## Pnma GdAlO3(100) on Ia-3 Gd2O3(110), fit 2
r2SCAN+rVV10 results
interfacial work of separation: 1.82 J/m²
shortest nearest-neighbour distance across the interface: 2.21 Å
dipole-induced potential shift at the interface: 1.50 eV

## β′-NbRu(111) on a bcc W(111) substrate, lattice match 4
r2SCAN+rVV10 results
interfacial work of separation: 6.77 J/m²
shortest nearest-neighbour distance across the interface: 2.74 Å
Φ(NbRu) − Φ(W): -1.21 eV

## GaAs(110)–Bi interface
r2SCAN results
interface energy: 0.630 J/m²

## tetragonal Rh-Ir compound Rh3Ir (space group I4/mmm)
r2SCAN results
net magnetization: 0.00 μB per atom

## R-3m CuAlO2(01-12) on Fd-3m Ge(100)
r2SCAN+rVV10 results
interfacial work of separation: 0.934 J/m²
shortest nearest-neighbour distance across the interface: 2.06 Å
dipole-induced potential shift at the interface: -0.463 eV

## fcc Al(110) on a rhombohedral AlF3(10-14) substrate
r2SCAN+rVV10 results
remark: this method failed a lab check: work of separation
interfacial work of separation: 0.589 J/m²

## film of rhombohedral NaInS2(10-14) on cubic MgAl2O4(110)
r2SCAN+rVV10 with HSE06 band edges results
valence-band edge of NaInS2 above that of MgAl2O4: 2.13 eV
conduction-band edge of NaInS2 above that of MgAl2O4: -2.33 eV

## rhombohedral As(0001) on a fcc Cu(111) substrate, lattice match 2
r2SCAN+rVV10 results
interfacial work of separation: 1.43 J/m²
shortest nearest-neighbour distance across the interface: 2.32 Å
Φ(As) − Φ(Cu): -0.290 eV

## Pbam Ru5Si3(100) on Pmn21 Cu2MgSiS4(110)
r2SCAN+rVV10 with HSE06 band edges results
remark: this method failed a lab check: a barrier's change between two metals on one substrate
electron injection barrier: 2.04 eV
hole injection barrier: 1.07 eV

## phosphorene/SiH heterobilayer
r2SCAN+rVV10 with HSE06 band edges results
remark: this method failed a lab check: barrier for holes
valence-band edge of SiH above that of phosphorene: -0.138 eV

## film of ε-GaSe(0001) on cubic Cs2TeCl6(111)
r2SCAN+rVV10 with HSE06 band edges results
valence-band edge of GaSe above that of Cs2TeCl6: 1.23 eV
conduction-band edge of GaSe above that of Cs2TeCl6: -0.174 eV

## cubic Fe(110) on a monoclinic LaTaO4(100) substrate
r2SCAN+rVV10 with HSE06 band edges results
remark: this method failed a lab check: a barrier's change between two metals on one substrate
electron injection barrier: 0.211 eV
hole injection barrier: 4.79 eV

## orthorhombic TlF(100) on a cubic Si(110) substrate
r2SCAN+rVV10 results
interfacial work of separation: 0.282 J/m²
shortest nearest-neighbour distance across the interface: 3.00 Å
dipole-induced potential shift at the interface: -0.999 eV

## 1T-TaSe2–1L ZrS3 interface
r2SCAN+rVV10 with HSE06 band edges results
remark: this method failed a lab check: a barrier's change between two contacts, against spectra
electron injection barrier: 0.421 eV
hole injection barrier: 1.60 eV

## tetragonal samarium chromate(V) (SmCrO4) (space group I4_1/amd)
r2SCAN results
theoretical density: 5.32 g/cm^3
energy relative to competing phases: -18 meV per atom
DOS at EF: 0.22 per eV per atom

## zinc monoselenide (ZnSe)
HSE06 results
remark: or more
minimum same-k energy spacing from the lowest conduction band to the next near the conduction band minimum in HSE06: 3 eV

## bcc Mo(110) on a mullite-type Bi2Al4O9(001) substrate
r2SCAN+rVV10 with HSE06 band edges results
remark: this method failed a lab check: a barrier's change between two metals on one substrate
electron injection barrier: 1.39 eV
hole injection barrier: 2.47 eV

## Fm-3m Co2MnGe(110) on F-43m GaAs(110)
r2SCAN+rVV10 results
remark: this method failed a lab check: work of separation
interfacial work of separation: 2.13 J/m²

## Cmc21 Si2N2O(110) on R-3c AlF3(01-12)
r2SCAN+rVV10 results
interfacial work of separation: 0.961 J/m²
shortest nearest-neighbour distance across the interface: 1.77 Å
dipole-induced potential shift at the interface: 2.06 eV

## monoclinic Ta2Te3(20-1) on a fcc Au(111) substrate
r2SCAN+rVV10 results
interfacial work of separation: 0.833 J/m²
shortest nearest-neighbour distance across the interface: 2.79 Å
Φ(Ta2Te3) − Φ(Au): -0.424 eV

## cubic CdSe(110) on a ferroelectric orthorhombic ZrO2(110) substrate
r2SCAN+rVV10 results
interfacial work of separation: 0.765 J/m²
shortest nearest-neighbour distance across the interface: 2.16 Å
dipole-induced potential shift at the interface: 1.15 eV

## I4/mmm La2O2Te(101) on Cmc21 Cs2S3(110)
r2SCAN+rVV10 with HSE06 band edges results
valence-band edge of La2O2Te above that of Cs2S3: 0.802 eV
conduction-band edge of La2O2Te above that of Cs2S3: 1.00 eV

## orthorhombic TiSi(110) on a cubic InP(110) substrate
r2SCAN+rVV10 with HSE06 band edges results
remark: this method failed a lab check: a barrier's change between two metals on one substrate
electron injection barrier: 0.494 eV
hole injection barrier: 0.888 eV

## β-Ga2O3 (space group C2/m), no spin
r2SCAN results
theoretical direct band gap: 3.05 eV
experimental value: Ga2O3 (β, C2/m): smallest direct gap 4.9 eV (ARPES)

## hexagonal Re(10-10) on a trigonal Er2O2Se(01-11) substrate, lattice match 3
r2SCAN+rVV10 with HSE06 band edges results
remark: this method failed a lab check: a barrier's change between two metals on one substrate; 4f levels left out
electron injection barrier: 1.30 eV
hole injection barrier: 1.67 eV

## hexagonal WN(0001) on a tetragonal CuGaSe2(103) substrate
r2SCAN+rVV10 results
shortest nearest-neighbour distance across the interface: 2.51 Å
dipole-induced potential shift at the interface: 0.0520 eV

## tetragonal ZrSiS(001) on a cubic ScPd3(100) substrate
r2SCAN+rVV10 results
interfacial work of separation: 1.75 J/m²
shortest nearest-neighbour distance across the interface: 2.40 Å
Φ(ZrSiS) − Φ(ScPd3): 0.728 eV

## film of cubic ZrO2(110) on cubic MgSe(100)
r2SCAN+rVV10 with HSE06 band edges results
valence-band edge of ZrO2 above that of MgSe: -2.68 eV
conduction-band edge of ZrO2 above that of MgSe: -0.220 eV

## tetragonal ZnGeAs2(101) on an orthorhombic SrBi2Ta2O9(110) substrate, lattice match 3
r2SCAN+rVV10 results
interfacial work of separation: 1.03 J/m²
shortest nearest-neighbour distance across the interface: 1.87 Å
dipole-induced potential shift at the interface: 1.10 eV

## orthorhombic Zr2Se(010) on a β-Zr2N2S(10-10) substrate
r2SCAN+rVV10 with HSE06 band edges results
remark: this method failed a lab check: a barrier's change between two metals on one substrate
electron injection barrier: -0.0281 eV
hole injection barrier: 1.46 eV

## film of orthorhombic Si2N2O(110) on SiC(110) (F-43m)
r2SCAN+rVV10 with HSE06 band edges results
valence-band edge of Si2N2O above that of SiC: -1.24 eV
conduction-band edge of Si2N2O above that of SiC: 3.19 eV

## ZnF2(110)/Cu(001) interface
r2SCAN+rVV10 results
remark: this method failed a lab check: a work of adhesion's change between two substrates
interfacial work of separation: 0.780 J/m²
work of adhesion Wad (at most 2γ_metal): 0.780 J/m²
Young's contact angle: 128 deg